[DD-PBE0] low-density amorphous InGaZnO₄ (mass density 5.24 g/cm³) containing an H_i defect, 168-atom supercell, sample 6, EF at the CBM, referenced to ½H₂ (remark: a learned potential made the glass; not checked against measurements; includes a lasting rearrangement of the glass): formation energy at the most stable site (charge -1, as a hydroxyl beside two trapped electrons) = -0.68 eV
[r2SCAN on r2SCAN+rVV10 geometries] Si-rich a-SiN:H with 13 at.% H (Si₅₂N₅₆H₁₆ model), reaction Si-N + H2 → Si-H + H-N of one molecule with one Si-N bond, at one 1.79 Å bond picked for a low product, with the attacked Si bonded to 3 N and 1 Si, and the leaving N to 3 Si at angles of 111° and 128° to the bond (remark: barely checked against measurements; the glass is a bond-switching model; probably about 0.2 eV too low, to judge by coupled cluster on molecules): transition-state energy (relative to the free gas and the empty glass) = 1.97 eV, activation barrier (from the molecule's lowest state beside the bond) = 1.70 eV
[DFT (r2SCAN)] GaAs, P-for-Ga substitution (P_Ga), minimum-energy configuration at every charge state: relaxation volume (charge +1, Fermi level at the valence band top) = 3.6 Å³, relaxation volume (charge +1, Fermi level at the conduction band bottom) = 21.4 Å³, slope of the formation energy with tensile biaxial strain in the (001) plane (charge +1, Fermi level at the valence band top) = -19 meV/%, slope of the formation energy with tensile strain under uniaxial stress along [110] (charge +1, Fermi level at the valence band top) = -9 meV/%
[hybrid DFT (HSE06)] m-HfO₂, Ti-for-Hf substitution neighboring an O vacancy (Ti_Hf–V_O), charge -1, spin 1/2, on the O site with 3 Hf at a mean 2.08 Å, about C1 symmetry, nucleus: Hf with 6 O at 2.03 to 2.27 Å, 3.31 Å from the atom with the most spin (remark: hardly checked against measurements for such a metal; the isotropic part lacks core polarization): principal ¹⁷⁷Hf hyperfine value (smallest in size) = -34.3 MHz, principal ¹⁷⁷Hf hyperfine value (middle in size) = -36.7 MHz, principal ¹⁷⁷Hf hyperfine value (largest in size) = -40.8 MHz
[r2SCAN+rVV10//rev-vdW-DF2] reaction Ru(cymene)* + O* → Ru(cyclo[C(CH(CH2)(CH3))CHCHC(CH3)CHCH])* + OH* on Ru(10-15), cymene: p-cymene (remark: the same calculation in rev-vdW-DF2 missed its lab check): activation barrier from the separately adsorbed reactants = 1.62 eV
[HSE06 (partly with r2SCAN force constants) + T-matrix and Boltzmann transport] bixbyite In₂O₃, Ti-for-In substitution (Ti_In), In(C2) site, q = +1, without phonon-carrier scattering, n_def = 1e20 cm⁻³ (remark: the same calculation in r2SCAN missed its lab check on dopants that give free carriers; the defect's scattering is probably a little low): lattice thermal conductivity at 200 K = 20.0 W/(m K), lattice thermal conductivity at 400 K = 8.87 W/(m K), lattice thermal conductivity at 600 K = 6.02 W/(m K)
[r2SCAN+rVV10] Hf(NEtMe)4 adsorbed on dried amorphous SiO2, with strained, exposed Si and 1.4 free OH per nm², adsorbed as the whole molecule, 0.69 per square nanometre (remark: one small patch, and a learned potential made the glass; the surface is metastable, as it has a lower form; at best metastable, as a reacted form is lower in r2SCAN+rVV10): shortest bond from adsorbate Hf to surface O = 2.28 Å, shortest bond from adsorbate N to surface Si = 1.88 Å, shortest hydrogen bond (O-H···N, from the surface's H to the acceptor) = 1.92 Å, largest change in Hf-N bond length on adsorption = 0.297 Å, largest change in C-N bond length on adsorption = 0.047 Å, largest change in C-H bond length on adsorption = -0.016 Å
[r2SCAN+rVV10] Si(100)-(2×1):Cl with one Cl on each dimer atom, etch step (*Si)2(*SiCl)SiCl + Cl2(g) → (*Si)(*SiCl)SiCl2 + *SiCl (Cl2 breaking the Si-Si back bond), 1.18 nm² surface cell (remark: not checked against measurements): adsorption energy before reaction (negative if bound) = -0.15 eV, reaction energy (from the separated reactants to the product) = -1.58 eV